DFT results

crystal, symmetry, system, experimental value, functional, remark, formation energy [eV/atom]
B2 TiZn, Pm-3m, relaxed from the CsCl structure type, -, PW91, -, -0.2
HfVSn2S8, C2/m, -, -, DFT-LDA, doubtful: it includes the strain energy of another functional's geometry, -0.8
hexagonal MoC, P63/mmc, -, MoC (phase not stated): formation enthalpy = -2 kcal/mol (298 K), DFT-LDA, doubtful: it includes the strain energy of another functional's geometry, -0.1
LiNbSe3, C2/m, -, -, DFT (PBEsol), -, -0.8
half-Heusler NbFeSb, -, -, -, DFT (PBE), doubtful, -0.4
TiSi2C3, P3m1, -, -, r²SCAN+rVV10, -, 0.3
rhombohedral Ti4VC5, R-3m, -, -, DFT (PBE), -, -0.8
monoclinic MnFeP2, Cc, -, -, DFT (PBEsol), -, -0.7